## orthorhombic Zr12Mn2CuAu (space group Cmmm, #65)
vdW-DF3-opt2 results
volume: 20 Å³ per atom

## monoclinic HfZrS2Te2 (space group C2/m, #12), freestanding sheet, thickness 1 layer
rVV10 results
work function: 5.1 eV

## wurtzite CdTe (space group P6_3mc, #186), Zr substituting for Cd (Zr_Cd), on 1 of 18 sublattice sites
GGA-PBEsol results
remark: doubtful: the moment doesn't fit the electron count, so bands are partly filled on this k-mesh
net spin moment of the cell: 1.75 μB
largest spin moment on one atom: 0.944 μB

## Pb7Se3Te4 (space group Cm), Cd substituting for Pb (site 2 of 7), 1 in 21
HSE results
theoretical widest gap near the Fermi level: 0.884 eV
theoretical gap between filled and empty levels: 0.884 eV

## ZrTaSn2S8 (space group P2/m), Sb substituting for Sn (site 2 of 2), 1 in 4
optB88-vdW results
remark: doubtful: it includes the strain energy of another functional's geometry
substitution energy: 1.0 eV

## rhombohedral SrHfP2(11-20) slab (space group R3m, #160), thickness t = 11.5 Å
PET-MAD-S 1.6 (machine-learned potential) results
surface energy: 1.0 J/m²

## monoclinic Pd5Al6(010) slab (space group C2/m, #12), thickness t = 12.6 Å
HSE results
density of states within about 0.2 eV of the Fermi level: 0.274 states/eV per atom

## Co$_2$GeMn (space group Fm-3m), Y incorporated on the Mn sublattice, 1 out of 8
r²SCAN results
remark: doubtful: two programs disagree under PBEsol
substitution energy: 1.3 eV

## cubic BaBi3 (space group Pm-3m, #221)
GGA-PBEsol results
remark: doubtful
mean Fermi velocity: 7.301 10⁵ m/s

## orthorhombic Mg3V2O8 (space group Cmce, #64), P substituting for O (P_O) (site 1 of 3), on 1 of 16 sublattice sites
GGA-PBEsol results
net spin moment of the cell: 1 μB
largest spin moment on one atom: 0.353 μB

## cubic ZrNbCo4 (space group F-43m, #216), W substituting for Zr (W_Zr), on 1 of 4 sublattice sites
r²SCAN results
lattice constant a: 6.830 Å
mean distance from the doped site to its 16 nearest neighbours: 2.813 Å
change in volume per atom: -1.239 %

## Rb2TaCl6 (space group Fm-3m), (111) surface, 11.5 Å film
r²SCAN results
work function: 3.3 eV

## orthorhombic Ti3Mo2Pt(010) slab (space group Cmmm, #65), thickness t = 6.6 Å
GGA-PBEsol results
density of states within about 0.2 eV of the Fermi level: 1.168 states/eV per atom

## Ni3In (space group P63/mmc), W substituting for In, 1 in 6
GGA-PBEsol results
lattice constant a: 5.214 Å
lattice constant c: 4.174 Å
mean distance from the doped site to its 12 nearest neighbours: 2.546 Å
change in volume per atom: -1.745 %

## tetragonal Hf2Nb2In (space group I4/mmm, #139), Ag substituting for In (Ag_In), on 1 of 5 sublattice sites
vdW-DF2 results
remark: doubtful: it includes the strain energy of another functional's geometry
substitution energy: 0.0 eV

## tetragonal ZrPtIn5 (space group P4/mmm, #123), Pd substituting for Pt (Pd_Pt), on 1 of 4 sublattice sites
mBEEF results
density of states within about 0.4 eV of the Fermi level: 0.428 states/eV per atom